DFT results

At the PBEsol on HSE06 bands + SOC level, B2NP (P3m1) (-1.5% biaxial strain in the (11-20) plane) shows a 300 K average hole mobility in the plane of the applied strain of 710.6 cm²/(V s).